DFT results

Compound & Space group & Case & Method & Distance between K and its nearest neighbor O in the +2 charge state [angstrom] & Potassium displacement from the lattice site in the +2 charge state [angstrom] & Distance between K and its nearest neighbor O in the +1 charge state [angstrom] & Potassium displacement from the lattice site in the +1 charge state [angstrom] & Distance between K and its nearest neighbor O in the -1 charge state [angstrom] & Potassium displacement from the lattice site in the -1 charge state [angstrom] \\
\hline
HZO & P2₁, no. 4 & K atom occupying a Hf lattice site, alloy with ordered site occupancies & r2SCAN & 2.42 & 0.41 & 2.38 & 0.42 & 2.39 & 0.40 \\